## NaNdO₂ (R-3m), under 3 GPa
optPBE-vdW results
magnetic moment: 0.75 Bohr magnetons per atom

## Ti4IrAu (P4/mmm)
PBEsol+SOC results
remark: doubtful: the average over energy may be far from the value at the Fermi level itself, and can even change the other way
DOS within ~0.2 eV of EF: 0.516 states/eV per atom

## HgB₂C₈N₈ (P-3m1), under 1 GPa
HSE06+D3 results
electron effective mass: 1.22 mₑ

## La₄Ir₃Ge (Pmm2), under 3 GPa
r2SCAN results
maximum distance from Ge to its first-shell neighbors: 2.589 Å
ΔV/V: -3.175 %

## C₁₂H₁₄N₄O₆Cd (P-1)
HSE06+D3(BJ) results
calculated E_gap: 3.99 eV

## LaTiNi₂Ge₂ (P-3m1), ε_biax = +1% in the (0001) plane
TM results
DOS within ~0.2 eV of EF: 0.669 states/eV per atom

## TaNbS (P4mm)
LDA results
DOS within ~0.2 eV of EF: 0.586 states/eV per atom

## Rb₂N₂F (C2/m)
LDA results
DOS within ~0.2 eV of EF: 0.487 states/eV per atom

## La₆SiC₂I₆ (C2/m)
HSE06+D3(BJ) results
calculated Eg^dir: 0.897 eV

## C₁₃H₆Se₁₂ (P-1)
HSE06+D3(BJ) results
calculated Eg^dir: 1.578 eV

## Mn₂GaS₄ (Fd-3m)
MACE-MPA-0 (machine-learned potential) results
remark: not the ground state
volume: 19.3 Å^3/atom

## Ir₃Al (I4/mcm), ε_biax = +2% in the (001) plane
r2SCAN results
unit-cell edge length a: 5.351 Å
unit-cell edge length c: 8.019 Å
density ρ: 17.46 g/cm^3
avg. NN distance rNN: 2.543 Å
shortest center-to-vertex distance in the Ir coordination polyhedron: 2.499 Å
maximum distance from Ir to its first-shell neighbors: 3.045 Å

## SrLa2SnO6 (R-3)
HSE06 results
volume: 15.7 Å^3/atom

## Pb₂Cd₂SnSe₅ (R-3m), R-3m configuration, 25% heteroatomic pairs
HSE06 results
calculated E_gap: 0.84 eV

## Ni₆CuGe (P-6m2), uniaxial [1-100] strain of +3%
PBEsol results
magnetic moment: 0.18 Bohr magnetons per atom

## Sr2Zn3Al5 (P-4m2), +3% biaxial strain in the (110) plane
PBEsol+D3(BJ) results
DOS within ~0.2 eV of EF: 0.385 states/eV per atom